Calculated properties

At the HSE06 level, ordered Sc0.75In0.25N (space group C2/c) shows a calculated electronic band gap of 2.14 eV.
At the HSE06 level, CoSeBr (space group C2/m) shows a calculated electronic band gap of 1.83 eV.